DFT results

Calculations on CuP [Cmcm] (at the lattice parameters of RuP) with HSE yield an electronic DOS in a window of about ±0.2 eV centered on the Fermi energy of 0.324 states/eV per atom. With r2SCAN-L, we obtain for V2Sn [I4/mmm] (at 9 GPa) an electronic DOS in a window of about ±0.2 eV centered on the Fermi energy of 0.656 states/eV per atom and an average Fermi velocity of 3.244 10⁵ m/s. Calculations on In4Pt [Pm-3m] with GGA-PBEsol yield an electronic DOS in a window of about ±0.2 eV centered on the Fermi energy of 0.537 states/eV per atom, an isotropically averaged Drude plasma energy of 5.770 eV and a ⟨ρλ⟩ (orientational average) of 12.62 10⁻¹⁶ Ω m². With OFR2, we obtain for TaBa2O4 [I4/mmm] an electronic DOS in a window of about ±0.2 eV centered on the Fermi energy of 0.311 states/eV per atom.